Computed values

* rhombohedral InGaAsBi (R3m), (11-20)-oriented surface, 4.4 Å film: PBEsol E_vac − E_CBM 3.7 eV
* chalcopyrite AlAgS2, (110)-oriented surface, 9.9 Å film: HSE06 E_vac − E_CBM 3.6 eV
* monoclinic ordered Cd0.6Zn0.4S (Cm), (010)-oriented surface, 4.0 Å film: PBE E_vac − E_CBM 3.7 eV
* CuNbO3 (R-3c), (11-20) surface, 10.3 Å film: PBE E_vac − E_CBM 4.7 eV
* B1 PbSe, (001)-oriented surface, 18.3 Å film: PBEsol E_vac − E_CBM 3.8 eV [observed: PbSe (Fm-3m): electron affinity 4.2 eV]
* tetragonal AlIn2Sb3 (I-4m2), (100)-oriented surface, 4.5 Å film: PBEsol E_vac − E_CBM 3.8 eV
* Cd4IBr5Cl2, sheet: PBE0@PBE (remark: doubtful) E_vac − E_CBM 3.1 eV
* rhombohedral ordered Si0.5Ge0.5 (R-3m), (11-20)-oriented surface, 7.9 Å film, hydrogen-capped: PBEsol E_vac − E_CBM 3.4 eV
* MoO3-II (P2_1/m), nanosheet, 3 layers: PBEsol E_vac − E_CBM 6.6 eV [observed: MoO3 (Pnma): electron affinity 6.4 eV]
* Ga3AlN4 (Cm), (010) surface, 4.7 Å film: PBEsol E_vac − E_CBM 4.1 eV
* trigonal GeSi5 (P3m1), (11-20)-oriented surface, 5.9 Å film, hydrogen-capped: optB88-vdW E_vac − E_CBM 3.4 eV
* monoclinic ordered GaTe0.5Se0.5 (Cm), nanosheet, 1 layer: LDA (remark: doubtful) E_vac − E_CBM 4.0 eV
* Ge2Si (Pmn21), (100) surface, 7.8 Å film, hydrogen-capped: HSE06 E_vac − E_CBM 3.0 eV
* SnSSe (Cm), sheet, 1 layer: r2SCAN+rVV10 (remark: doubtful) E_vac − E_CBM 5.2 eV
* wurtzite MgTe (P63mc), (10-10) surface, 12.0 Å film: PBE+D3(BJ) E_vac − E_CBM 3.4 eV
* monoclinic ordered Sn0.75Ge0.25S2 (P2/m), nanosheet, 1 layer: rev-vdW-DF2 E_vac − E_CBM 5.6 eV
* hexagonal TiSSe (P6_3mc), nanosheet, 1 layer: PBE+D3(BJ) E_vac − E_CBM 5.7 eV
* monoclinic SnZnO3 (C2/m), (001)-oriented surface, 22.9 Å film: WC E_vac − E_CBM 6.1 eV
* hexagonal BeNaAs (P6_3/mmc), (11-20)-oriented surface, 7.6 Å film: PBEsol E_vac − E_CBM 3.1 eV
* 4H-GaSe, nanosheet, 1 layer: LDA E_vac − E_CBM 4.2 eV [observed: GaSe (phase not stated): electron affinity 3.35 eV]
* monoclinic MoV2O8 (Cm), nanosheet, 2 layers: r2SCAN+rVV10 (remark: doubtful) E_vac − E_CBM 7.8 eV
* CdZn3S4, (11-20) film, about 8 Å thick (on the ordered crystal's own axes), with Te for the outermost S: PBE+D3 E_vac − E_CBM 3.6 eV
* zinc-blende SiC, (110)-oriented surface, 6.2 Å film, hydrogen-capped: WC E_vac − E_CBM 2.8 eV
* Hg2SSe (Cm), (010) surface, 8.5 Å film: PBEsol E_vac − E_CBM 4.6 eV